Computed values

compound & space group & case & theory & result \\
\hline
Ga1 Ni2 Y1 & P6$_3$/mmc, hexagonal & point defect V$_{Ni}^{×}$, 32-atom supercell & DFT (r2SCAN) & mean outward relaxation of the nearest neighbours around the defect -0.003 Å; largest host-atom relaxation distance 0.142 Å \\
Ag2Sn & P-62m & Cd substituting for Ag (13-fold site), 1 in 18 & DFT (PBEsol) & substitution energy E$_{sub}$ 0.19 eV \\
Cr1 Ir3 & P6$_3$/mmc, hexagonal & - & SCAN+rVV10 & net spin moment 0.21 Bohr magnetons per atom \\
Co1 Mo2 W2 & Cm, monoclinic & - & DFT (PBEsol) & net spin moment 0.33 Bohr magnetons per atom \\
Al8 Ni1 Y2 & P4/mmm, tetragonal & point defect V$_{Al}^{×}$ (site 3 of 3), 33-atom supercell & rMS-RPBEl & mean density of states in a window of roughly ±0.4 eV centred on E$_F$ 0.312 states/eV per atom \\
As1 Sc4 Se1 Te3 & Cm, monoclinic & - & DFT (PBEsol) & volume 24.6 A^3/atom \\
Ba1 Cd4 Pt2 & P4$_2$/mnm, tetragonal & point defect In$_{Cd}$, substituted fraction x = 1/16 & MS-PBEl & mean density of states in a window of roughly ±0.4 eV centred on E$_F$ 0.344 states/eV per atom \\
Al1 Fe1 Si1 & I4mm, tetragonal & - & PBEsol+DMFT & largest screened d-shell local moment in the paramagnetic phase 0.622 μ_B; largest instantaneous d-shell moment m$_{inst}$ 1.694 μ_B \\
Hf2 Ni4 Sb4 Zr1 & I$\bar{4}$2m, tetragonal & - & r2SCANh & calculated largest spacing between adjacent energy levels near the Fermi level 1.129 eV; calculated occupied-unoccupied gap 1.129 eV \\
Ca2 O3 Sc1 & Immm, orthorhombic & (001) face, film 9.9 angstroms in thickness & HSE03 & mean density of states in a window of roughly ±0.2 eV centred on E$_F$ 0.228 states/eV per atom \\
Ni2 Si3 Ti1 & I4/mmm, tetragonal & (101) face, film 11.0 angstroms in thickness & DFT (PBEsol) & workfunction 4.55 eV \\
B2 WMo & - & - & PBEsol+SOC & mean density of states in a window of roughly ±0.4 eV centred on E$_F$ 0.536 states/eV per atom \\
Al1 In1 Mg1 O4 & Cm, monoclinic & point defect V$_{O}^{×}$ (next to 1 Al, 1 In and 2 Mg), 28-atom cell, chemical potentials of the pure elements & SevenNet-l3i5 (machine-learned potential) & energy of formation 4.54 eV \\
Ga1 Ni1 Zr1 & P$\bar{6}$2m, hexagonal & - & DFT (PBEsol) & mean density of states in a window of roughly ±0.2 eV centred on E$_F$ 0.399 states/eV per atom \\
Cs2TlTiBr6 & I4/mmm & I substituting for Br, 1 in 18 & MACE-MPA-0 (machine-learned potential) & substitution energy E$_{sub}$ 0.61 eV \\
Mo2Ru3Ni & P-6m2 & (11-20) surface, 5.4 Å film & DFT (r2SCAN) & mean density of states in a window of roughly ±0.2 eV centred on E$_F$ 1.071 states/eV per atom; spin polarization near the Fermi level -13.22 %; largest local spin magnetic moment μ$_{spin}$ 0.851 μ_B \\